First-principles data

Calculations on a Si dangling bond (backed by three Si) (charge -1; 1.0 Å into the Si from the interface; nearest its centre are Si at 0.0 Å, Si at 2.4 Å and Si at 2.4 Å) in a stack of (001) silicon with a nitrided SiO2 dielectric with PBEsol on HSE06 geometries (remark: atoms' shifts narrowly missed their lab check; one small model of the interface) yield a defect-induced initial-state O 1s CLS of a single atom at 3.8 Å from the centre of the defect of -0.38 eV, an initial-state Si 2p core-level shift (CLS) in binding energy due to the defect for a single atom at 3.9 Å from its centre (lower in value of 2 inequivalent sites there) of -0.45 eV, a defect-induced Si 2p BE shift without final-state effects (one atom 3.9 Å from the defect center, higher signed value of the 2 site types there) of -0.34 eV, a defect-induced initial-state O 1s CLS of a single atom at 3.9 Å from the centre of the defect of -0.35 eV and a change in Si 2p binding energy on introducing the defect (initial-state model, 3-atom average at 4.0 Å from the defect centre) of -0.37 eV.
Calculations on an O vacancy with added 2 H (charge +4; 1.6 Å into the monoclinic HfO2 from the interface; nearest its centre are O at 2.1 Å, Hf at 2.1 Å and O at 2.2 Å) in a stack of m-HfO2(001) on a-SiO2 with PBEsol on HSE06 geometries (remark: atoms' shifts narrowly missed their lab check; one small model of the interface; the passivant doesn't stay bonded at the defect) yield a defect-induced initial-state O 1s CLS of a single atom at 2.1 Å from the centre of the defect of 2.60 eV, a defect-induced initial-state Hf 4f CLS of a single atom at 2.1 Å from the centre of the defect of 1.51 eV, a defect-induced initial-state O 1s CLS of a single atom at 2.2 Å from the centre of the defect of 1.09 eV, a defect-induced initial-state O 1s CLS of a single atom at 2.5 Å from the centre of the defect of 2.54 eV, a defect-induced initial-state O 1s CLS of a single atom at 2.7 Å from the centre of the defect of 1.07 eV and a defect-induced initial-state Hf 4f CLS of a single atom at 2.7 Å from the centre of the defect of 1.38 eV.